First-principles data

At the r²SCAN+SOC level, the (101) surface plane of tetragonal Ca2LaAu2 intermetallic (P4/mbm) (7.6 Å thin film) shows a work function of 2.89 eV.
According to HSE06, the (110) surface plane of tetragonal hafnium tantalum tungsten carbide (HfTa3WC5) (I4mm) (4.5 Å thin film) has a work function of 3.27 eV.
At the LDA level, the (110) surface plane of tetragonal MnAl4 intermetallic (I4/m) (4.4 Å thin film) shows a work function of 4.21 eV.
According to WC, the (101) surface plane of tetragonal Ti5AlPb2 intermetallic (I4/mcm) (9.3 Å thin film) has a work function of 3.58 eV.
According to HSE06, the (10-10) surface plane of hexagonal yttrium platinum zinc silicide (Y3PtZn3Si2) (P-62m) (17.6 Å thin film) has a work function of 3.00 eV.
According to PBEsol, the (001) surface plane of tetragonal WCr intermetallic (P4/nmm) (12.0 Å thin film) has a work function of 4.38 eV.
According to r²SCAN, the (10-10) surface plane of hexagonal ScNi3Ga2 intermetallic (P6_3/mmc) (7.0 Å thin film) has a work function of 4.57 eV.
At the PBEsol level, the (001) surface plane of monoclinic zirconium cobalt silicide (Zr2CoSi2) (C2/m) (8.2 Å thin film) shows a work function of 3.39 eV.
At the r²SCAN level, the tetragonal ordered Hf2Ge0.5Si0.5 (100) surface (I422) (9.8 Å thin film) shows a work function of 2.99 eV.
At the r²SCAN+rVV10 level, the (001) surface of Sc2Ge (P4/nmm) (7.4 Å film) shows a work function of 3.27 eV.
According to HSE06, the tetragonal UAsS (100) surface (P4/nmm) (3.8 Å thin film) (remark: doubtful) has a work function of 5.39 eV.
According to r²SCAN, the (110) surface plane of cubic MgRhCuSn intermetallic (F-43m) (11.1 Å thin film) has a work function of 4.22 eV.
At the r²SCAN level, the (101) surface plane of tetragonal Co2Cu5 intermetallic (I4/mmm) (10.0 Å thin film) shows a work function of 4.46 eV.
According to PBEsol, the (110) surface of Ti3Cu2Ga (P4/mmm) (7.9 Å film) has a work function of 4.02 eV.
According to SCAN+rVV10, the (100) surface plane of tetragonal magnesium iridium germanide (MgIrGe) (P4/nmm) (12.2 Å thin film) has a work function of 4.46 eV.
At the r²SCAN level, a (010) film of ScPdAu4 intermetallic (roughly 9 angstroms thick, using the ordered phase's crystallographic axes, outermost gold atoms replaced by silver) shows a work function of 4.31 eV.